Calculated properties

## intermetallic SrPt4Ga2 (space group P4_2/mnm)
DFT-r2SCAN results
permittivity at 633 nm (ε1): 4.7
permittivity at 633 nm (ε2): 21

## Ba2CaPd2 (space group Immm)
DFT-r2SCAN results
permittivity at 633 nm (ε1): -0.92
permittivity at 633 nm (ε2): 12

## SrMgIn2 (space group Cmcm)
DFT-r2SCAN results
permittivity at 633 nm (ε1): -4.2
permittivity at 633 nm (ε2): 21

## yttrium gold selenide (Y3AuSe2) (space group Immm)
r2SCAN+rVV10 results
permittivity at 633 nm (ε1): 4.1
permittivity at 633 nm (ε2): 8.2

## intermetallic MoPt2 (space group I4/mmm)
DFT-r2SCAN results
permittivity at 633 nm (ε1): -13
permittivity at 633 nm (ε2): 28

## intermetallic In6GaSn (space group P-1)
DFT-r2SCAN results
permittivity at 633 nm (ε1): -37
permittivity at 633 nm (ε2): 28

## intermetallic Zr5In (space group P-62m)
DFT-r2SCAN results
permittivity at 633 nm (ε1): -5.3
permittivity at 633 nm (ε2): 27

## BaY4In5 (space group P4/mmm)
DFT-r2SCAN results
permittivity at 633 nm (ε1): -3.9
permittivity at 633 nm (ε2): 24

## scandium palladium silicide (ScPd6Si4) (space group P-6m2)
DFT-r2SCAN results
permittivity at 633 nm (ε1): 2.3
permittivity at 633 nm (ε2): 17

## intermetallic MgAg3Ga7 (space group P3m1)
DFT-r2SCAN results
permittivity at 633 nm (ε1): -32
permittivity at 633 nm (ε2): 25

## Sc6Te3Se2S (space group C2/m)
DFT-r2SCAN results
permittivity at 633 nm (ε1): -1.0
permittivity at 633 nm (ε2): 8.7

## Y3Ru2Tl (space group P4/mmm)
DFT-r2SCAN results
permittivity at 633 nm (ε1): -1.6
permittivity at 633 nm (ε2): 14

## intermetallic Zr2Pt3 (space group Cmcm)
DFT-r2SCAN results
permittivity at 633 nm (ε1): 7.4
permittivity at 633 nm (ε2): 11

## BaRhSiN (space group P4/nmm)
DFT-r2SCAN results
permittivity at 633 nm (ε1): 7.5
permittivity at 633 nm (ε2): 12

## intermetallic Ca3Au2In3 (space group P-62m)
DFT-r2SCAN results
permittivity at 633 nm (ε1): -13
permittivity at 633 nm (ε2): 15

## Ru2SmCP (space group Cmcm)
DFT-r2SCAN results
permittivity at 633 nm (ε1): 4.8
permittivity at 633 nm (ε2): 19

## intermetallic ZnGaSn (space group I4mm)
DFT-r2SCAN results
permittivity at 633 nm (ε1): -52
permittivity at 633 nm (ε2): 19

## intermetallic TaRh2 (space group I4_1/amd)
DFT-r2SCAN results
permittivity at 633 nm (ε1): 10
permittivity at 633 nm (ε2): 43

## intermetallic YMgAgGa (space group F-43m)
DFT-r2SCAN results
permittivity at 633 nm (ε1): 0.12
permittivity at 633 nm (ε2): 17

## strontium ruthenium arsenide (SrRuAs2) (space group P4/nmm)
DFT-r2SCAN results
permittivity at 633 nm (ε1): 1.1
permittivity at 633 nm (ε2): 15

## intermetallic Mn3Co4Al (space group I4/mmm)
DFT-r2SCAN results
permittivity at 633 nm (ε1): 16
permittivity at 633 nm (ε2): 12

## Ag4AuAl (space group Cmmm)
DFT-r2SCAN results
permittivity at 633 nm (ε1): -17
permittivity at 633 nm (ε2): 6.1

## intermetallic Sc3Pt2Ga4 (space group C2/m)
DFT-r2SCAN results
permittivity at 633 nm (ε1): 1.2
permittivity at 633 nm (ε2): 20

## intermetallic Y3AgIn2 (space group P4/mmm)
DFT-r2SCAN results
permittivity at 633 nm (ε1): -0.67
permittivity at 633 nm (ε2): 24

## intermetallic ZrAuInGa (space group Pmmm)
DFT-r2SCAN results
permittivity at 633 nm (ε1): 4.2
permittivity at 633 nm (ε2): 24

## antifluorite dirhodium phosphide
DFT-r2SCAN results
permittivity at 633 nm (ε1): 0.33
permittivity at 633 nm (ε2): 16

## intermetallic Au3In2Sn2 (space group C2/m)
DFT-r2SCAN results
permittivity at 633 nm (ε1): -24
permittivity at 633 nm (ε2): 22

## calcium rhodium gallium germanide (Ca2Rh5Ga2Ge) (space group P4/mbm)
DFT-r2SCAN results
permittivity at 633 nm (ε1): 2.4
permittivity at 633 nm (ε2): 18

## La3As2Te (space group P-3m1)
r2SCAN+rVV10 results
permittivity at 633 nm (ε1): 10
permittivity at 633 nm (ε2): 3.2

## SrCu4Zn8 (space group I4/mmm)
DFT-r2SCAN results
permittivity at 633 nm (ε1): -14
permittivity at 633 nm (ε2): 14

## La2Ni4Ge3Sb (space group P4mm)
DFT-r2SCAN results
permittivity at 633 nm (ε1): 1.0
permittivity at 633 nm (ε2): 14

## zirconium copper indium nitride (Zr4CuInN2) (space group P-6m2)
DFT-r2SCAN results
permittivity at 633 nm (ε1): 0.06
permittivity at 633 nm (ε2): 17